Computed values

* Ir2P3N in P2_1, No. 4: PBEsol ΔE_mix vs. P21/c IrN2 and P21/c IrP2 166.4 meV per atom, hole effective mass (harmonic mean over directions) 0.311 mₑ